First-principles data

- BN/WSSe heterobilayer: r²SCAN+rVV10 areal binding energy 17.4 meV Å⁻², interlayer distance 3.55 Å, interface dipole potential step -0.135 eV
- WTe₂/MoSTe heterobilayer: r²SCAN+rVV10 areal binding energy 17.6 meV Å⁻², interlayer distance 3.95 Å, interface dipole potential step 0.0261 eV
- WSe₂/MoₓW₁₋ₓTe₂ (x = 0.5) heterobilayer: r²SCAN+rVV10 areal binding energy 17.4 meV Å⁻², interlayer distance 3.73 Å, interface dipole potential step 0.0479 eV
- MoSeS/MoₓW₁₋ₓSe₂ (x = 0.75) heterobilayer: r²SCAN+rVV10 areal binding energy 17.4 meV Å⁻², interlayer distance 3.46 Å, interface dipole potential step 0.00387 eV
- ScOBr/WS₂ heterobilayer: r²SCAN+rVV10 areal binding energy 12.6 meV Å⁻², interlayer distance 3.45 Å, interface dipole potential step -0.0503 eV
- BiTeBr on HfSSe: r²SCAN+rVV10 areal binding energy 11.1 meV Å⁻², interlayer distance 3.44 Å, interface dipole potential step -0.0319 eV
- MoSe₂/HfNCl heterobilayer: r²SCAN+rVV10 areal binding energy 14.5 meV Å⁻², interlayer distance 3.44 Å, interface dipole potential step 0.108 eV
- YOBr/HfNI heterobilayer: r²SCAN+rVV10 areal binding energy 12.5 meV Å⁻², interlayer distance 3.69 Å, interface dipole potential step -0.00303 eV
- WTeSe/PtS₂ heterobilayer: r²SCAN+rVV10 areal binding energy 16.1 meV Å⁻², interlayer distance 3.41 Å, interface dipole potential step -0.0599 eV
- AlOCl on MoSi2N4: r²SCAN+rVV10 areal binding energy 15.2 meV Å⁻², interlayer distance 3.26 Å, interface dipole potential step -0.0260 eV
- MoSeS/WSTe heterobilayer: r²SCAN+rVV10 (remark: unreliable, as it has next to no gap) areal binding energy 18.6 meV Å⁻², interlayer distance 3.63 Å, interface dipole potential step 0.328 eV
- SnSe2 on WTe2: r²SCAN+rVV10 (remark: unreliable, as it has next to no gap) areal binding energy 15.3 meV Å⁻², interlayer distance 3.68 Å, interface dipole potential step 0.343 eV
- HfS₂/PtS₂ heterobilayer: r²SCAN+rVV10 areal binding energy 14.4 meV Å⁻², interlayer distance 3.30 Å, interface dipole potential step 0.0143 eV
- PtSeS/WSSe heterobilayer: r²SCAN+rVV10 areal binding energy 16.4 meV Å⁻², interlayer distance 3.43 Å, interface dipole potential step 0.161 eV
- ZrNBr/GeS heterobilayer: r²SCAN+rVV10 areal binding energy 14.8 meV Å⁻², interlayer distance 3.35 Å, interface dipole potential step -0.118 eV
- phosphorene/PtTeS heterobilayer: r²SCAN+rVV10 (remark: unreliable, as it has next to no gap) areal binding energy 19.2 meV Å⁻², interlayer distance 3.26 Å, interface dipole potential step -0.318 eV
- MoSTe/HfSeS heterobilayer: r²SCAN+rVV10 (remark: unreliable, as it has next to no gap) areal binding energy 15.9 meV Å⁻², interlayer distance 3.63 Å, interface dipole potential step -0.200 eV
- ZrS3 on GaSe: r²SCAN+rVV10 areal binding energy 14.2 meV Å⁻², interlayer distance 3.49 Å, interface dipole potential step -0.00345 eV
- LaOBr/MoSe₂ heterobilayer: r²SCAN+rVV10 areal binding energy 12.7 meV Å⁻², interlayer distance 3.53 Å, interface dipole potential step -0.0857 eV
- HfSe₂/CdPSe₃ heterobilayer: r²SCAN+rVV10 areal binding energy 13.2 meV Å⁻², interlayer distance 3.49 Å, interface dipole potential step 0.0750 eV
- HfSe3 on PbBi2Te4: r²SCAN+rVV10 areal binding energy 15.1 meV Å⁻², interlayer distance 3.60 Å, interface dipole potential step -0.0373 eV
- GeH/WSe₂ heterobilayer: r²SCAN+rVV10 areal binding energy 10.0 meV Å⁻², interlayer distance 2.71 Å, interface dipole potential step 0.00620 eV
- WS₂/ZrSSe heterobilayer: r²SCAN+rVV10 areal binding energy 15.8 meV Å⁻², interlayer distance 3.36 Å, interface dipole potential step -0.0675 eV
- AlOCl/In2Se3-oct heterobilayer: r²SCAN+rVV10 areal binding energy 10.6 meV Å⁻², interlayer distance 3.48 Å, interface dipole potential step -0.0840 eV